First-principles data

| compound | symmetry | method | remark | ΔE_mix vs. Cmmm PbSn3Te4 and Cmmm PbSn3Se4 [meV/atom] |
|---|---|---|---|---|
| PbSn3Te2Se2 | Cmmm | optB88-vdW | doubtful: the cell and its end members may not have kept one structure | 37.71 |
| PbSn3Te3Se | Amm2 | SG4 | doubtful: the cell and its end members may not have kept one structure | 7.524 |